First-principles data

compound & symmetry & case & theory & energy to give off solid Li [eV per Li atom] & mass that the first step gives off as Li [%] \\
\hline
LiV3O4 & P-1 & species: Li & r²SCAN & 1.56 & 3.1 \\